DFT results

crystal & symmetry & system & method & magnetic moment [μB/atom] \\
\hline
Ni4S & I-42m & on the lattice of Pd4S & HISS & 0.54 \\